Calculated properties

With harmonic transition-state theory on r2SCAN+rVV10//rev-vdW-DF2, we obtain for CH2CHCH2* + O* -> CH2CHCH* + OH* on Ir (100) (remark: the same calculation in rev-vdW-DF2 missed its lab check on barriers) a log10(k_f/s⁻¹) at 200 °C, per site at unit coverages of 4.3, a log10(k_f/s⁻¹) at 300 °C, per site at unit coverages of 5.7, a log10(k_f/s⁻¹) at 400 °C, per site at unit coverages of 6.8 and a log10 of the reverse rate constant in s⁻¹ at 300 °C, per site at unit coverages of 0.6.

With harmonic transition-state theory on optB88-vdW//rev-vdW-DF2, we obtain for the reaction Rh(C2H4)2(Cp)* + H* → Rh(C2H4)2* + CpH* on Rh(211) precovered with 11.2 H per nm² (supercell area of 1.78 nm²) (remark: the same calculation in rev-vdW-DF2 missed its lab check on clean surfaces' barriers; an adsorbate's ring lies on the surface, and has nearly left its metal; an adsorbed state may be short-lived; only an estimate, as no saddle converged; may be too fast, as any rise to the separated fragments isn't counted) a log10(k_f/s⁻¹) at 200 °C, per site at unit coverages of 7.2, a log10(k_f/s⁻¹) at 300 °C, per site at unit coverages of 8.3 and a log10(k_f/s⁻¹) at 400 °C, per site at unit coverages of 9.1.

Calculations on the surface reaction NH3* + O* → NH2* + OH* on the Si-terminated Mo5Si3(110) surface with harmonic transition-state theory on r2SCAN+rVV10//rev-vdW-DF2 (remark: the same calculation in rev-vdW-DF2 missed its lab check on barriers; the barrier may be too low, as DFT didn't follow the whole path) yield a log10(k_f/s⁻¹) at 200 °C, per site at unit coverages of 3.3, a log10(k_f/s⁻¹) at 300 °C, per site at unit coverages of 4.8, a log10(k_f/s⁻¹) at 400 °C, per site at unit coverages of 5.8 and a log10 of the reverse rate constant in s⁻¹ at 300 °C, per site at unit coverages of 4.3.

Calculations on the reaction Ni(iPr-dad)2* → Ni(iPr-dad)* + iPr-dad* on Al-terminated NiAl(100) (iPr-dad: 1,4-diisopropyl-1,4-diazabutadiene) with harmonic transition-state theory on RPBE//rev-vdW-DF2 (remark: the path may rise further; only an estimate, as no saddle converged) yield a log10(k_1/s⁻¹), forward step, T = 200 °C of 10.9, a log10(k_1/s⁻¹), forward step, T = 300 °C of 11.2, a log10(k_1/s⁻¹), forward step, T = 400 °C of 11.4, a log10 of the reverse rate constant in s⁻¹ at 300 °C, per site at unit coverages of -28.3 and a log10 of the reaction probability per gas-surface collision at 300 °C of -9.2.

Calculations on the reaction Ti(CH3C(CH3)O)* → Ti* + CH3C(CH3)O* on Si/Ti-terminated C54-TiSi2(131) (axes a < b < c) with harmonic transition-state theory on RPBE//rev-vdW-DF2 yield a log10(k_1/s⁻¹), forward step, T = 200 °C of -3.8, a log10(k_1/s⁻¹), forward step, T = 300 °C of -0.9, a log10(k_1/s⁻¹), forward step, T = 400 °C of 1.1 and a log10 of the reverse rate constant in s⁻¹ at 300 °C, per site at unit coverages of 8.2.

Calculations on Mo((CH3)3CN)2Cl2* -> Mo(CH3C(CH2)(CH3)N)((CH3)3CN)Cl2* + H* on Mo(110) with 14.3×10¹⁴ Zn cm⁻² preadsorbed (supercell area of 1.75 nm²) with harmonic transition-state theory on rev-vdW-DF2 (remark: this method missed its lab check on clean surfaces' barriers; an adsorbed state may be short-lived; may be too fast, as any rise to the separated fragments isn't counted) yield a log10(k_1/s⁻¹), forward step, T = 200 °C of -4.2, a log10(k_1/s⁻¹), forward step, T = 300 °C of -1.3 and a log10(k_1/s⁻¹), forward step, T = 400 °C of 0.8.

Calculations on the reaction MoO2Cl2* → MoOCl2* + O* on Si-terminated Mo3Si(110) precovered with 5.9 I per nm² (1.35 nm² cell) with harmonic transition-state theory on rev-vdW-DF2 (remark: this method missed its lab check on clean surfaces' barriers; the barrier may be far too high, as the path may not begin at the reactant's lowest pose; the saddle has no imaginary mode on a rigid slab; the layer rearranges into a higher form than its reference, and a lower one may exist; may be too fast, as any rise to the separated fragments isn't counted) yield a log10(k_1/s⁻¹), forward step, T = 200 °C of 5.7, a log10(k_1/s⁻¹), forward step, T = 300 °C of 6.9, a log10(k_1/s⁻¹), forward step, T = 400 °C of 7.7 and a log10 γ (reaction probability per gas-phase collision with the surface, no blocking by the layer, 300 °C) of -6.6.

With harmonic transition-state theory on optB88-vdW//rev-vdW-DF2, we obtain for the reaction Al(CH3)3Cl* → Al(CH3)3* + Cl* on Al-terminated Ni2Al3(10-11) (remark: the same calculation in rev-vdW-DF2 missed its lab check on barriers; the saddle has no imaginary mode on a rigid slab; an earlier saddle may be higher) a log10(k_1/s⁻¹), forward step, T = 200 °C of 8.8, a log10(k_1/s⁻¹), forward step, T = 300 °C of 9.2, a log10(k_1/s⁻¹), forward step, T = 400 °C of 9.5 and a log10 of the reverse rate constant in s⁻¹ at 300 °C, per site at unit coverages of 7.0.

Calculations on the reaction SiClI3* → SiClI2* + I* on Co/Si-terminated CoSi2(110) with harmonic transition-state theory on rev-vdW-DF2 (remark: this method missed its lab check on barriers) yield a log10(k_1/s⁻¹), forward step, T = 200 °C of 12.3, a log10(k_1/s⁻¹), forward step, T = 300 °C of 12.4, a log10(k_1/s⁻¹), forward step, T = 400 °C of 12.5, a log10 of the reverse rate constant in s⁻¹ at 300 °C, per site at unit coverages of -1.0 and a log10 of the reaction probability per gas-surface collision at 300 °C of 0.0.

Calculations on the reaction N2H4* → 2 NH2* on Ru(0001) precovered with 1.3 chd per nm² (1.59 nm² cell, chd: 1,3-cyclohexadiene) with harmonic transition-state theory on RPBE//rev-vdW-DF2 (remark: the search may have missed a lower arrangement of the layer) yield a log10(k_1/s⁻¹), forward step, T = 200 °C of 10.0, a log10(k_1/s⁻¹), forward step, T = 300 °C of 10.5, a log10(k_1/s⁻¹), forward step, T = 400 °C of 11.0 and a log10 of the reverse rate constant in s⁻¹ at 300 °C, per site at unit coverages of -4.8.

Calculations on SiH2Cl2(ads) → SiH2Cl(ads) + Cl(ads) over Cp-precovered (1.9 per nm²) Ni/Si-terminated NiSi(111) (supercell area of 1.54 nm²) with harmonic transition-state theory on rev-vdW-DF2 (remark: this method missed its lab check on clean surfaces' barriers; an adsorbed state may be short-lived; getting through the layer probably has a higher barrier; only an estimate, as no saddle converged) yield a log10(k_1/s⁻¹), forward step, T = 200 °C of 11.4, a log10(k_1/s⁻¹), forward step, T = 300 °C of 11.4 and a log10(k_1/s⁻¹), forward step, T = 400 °C of 11.3.

Calculations on the fragmentation of surface-bound SiH3CH3 into surface-bound CH3 and SiH3 on silicon-terminated TaSi2(10-12) with 11.8 predeposited silicon atoms per square nanometer (supercell area of 1.53 nm²) with harmonic transition-state theory on RPBE//rev-vdW-DF2 (remark: the reactant is unbound in this method, so this means little) yield a log10(k_1/s⁻¹), forward step, T = 200 °C of -4.4, a log10(k_1/s⁻¹), forward step, T = 300 °C of -1.7 and a log10(k_1/s⁻¹), forward step, T = 400 °C of 0.3.